Computed values

Bi₂AgSe₄ (C2/m, monoclinic) was studied in r2SCAN+rVV10, where its average Bader volume of Ag equals 18.8 Å³, its average Bader volume of Bi equals 23.7 Å³ and its average Bader volume of Se equals 31.1 Å³.